DFT results

PBEsol+SOC gives half-Heusler BiNiTb a net moment of 2.0 μB/atom.
PBEsol gives θ-Al2Cu (I4/mcm) a computed band gap of 0.0 eV. In experiments on it, the band gap is 0 eV (Al2Cu type, a metal, no gap).
PBEsol+SOC predicts that trigonal Ce₂GeCl₂ (#164) (under 6 GPa pressure) has a computed band gap of 0.0 eV.
r2SCAN gives cubic CdMgRb₂F₆ (#225) (biaxially strained by -2% in the (001) plane) an energy relative to the unstrained cell of 6.745 meV/atom and a mean in-plane stress, positive in tension of -3.364 GPa.
PET-MAD-S 1.6 (machine-learned potential) gives monoclinic Al₆N₃As₂Bi (#8) a volume of 17 Å³/atom.
r2SCAN gives trigonal PtFe₂ (#164) (under 20 GPa pressure) a density of states within about 0.2 eV of the Fermi level of 0.874 states/eV per atom, a spin polarisation near the Fermi level of -71.46 % and a largest spin moment on one atom of 3.161 μB.
r²SCAN+SOC predicts that orthorhombic Cu₃Pt₆WMo₂ (#65) has a density of states within about 0.4 eV of the Fermi level of 0.523 states/eV per atom.
HSE06+D3(BJ) gives triclinic C₆H₁₄AgN₄O₁₂ (#2) (biaxially strained by +1% in the (001) plane) a computed band gap of 0.0 eV.
r²SCAN+rVV10 predicts that orthorhombic Al₂Cu₄NiTi (#47) (biaxially strained by -1% in the (010) plane) has a computed band gap of 0.0 eV.
TPSSh gives trigonal PtSn₂S₃Se₃ (#156) (uniaxially strained by -0.5% along [11̄00]) a computed band gap of 0.9 eV.
r2SCAN predicts that tetragonal Fe₂Cu₂Sr₃O₅S₂ (#139) (biaxially strained by -2% in the (001) plane) has a net moment of 0.6 μB/atom.
HSE06 predicts that orthorhombic ordered SnSe₀.₅Te₀.₅ (#31) (remark: doubtful: it includes the strain energy of another functional's geometry) has an energy of formation of -0.3 eV/atom.
optB86b-vdW gives Y2CuAgSe4 (Pm) a computed band gap of 1.3 eV.
SOGGA11 predicts that triclinic MnMg₂N₃ (#2) (uniaxially strained by -3% along [001]) has a largest spin moment on one atom of 0.857 μB.
HSE06 predicts that tetragonal Hg₂Mg₃S₃Te₂ (#119) has an energy of formation of -0.9 eV/atom.
HSEsol gives BaCa3S4 (Cmmm) a computed band gap of 3.1 eV.